Computed values

Q: What does r2SCAN give for Os migration by the interstitial mechanism in NbB2 (P6/mmm)?
A: The μ(Os) in the lowest-energy state is 0 Bohr magnetons, the defect-induced volume change upon relaxation, lowest-energy state is 25.5 Å³ and the d_min(Os-B) in the lowest-energy configuration is 1.99 Å.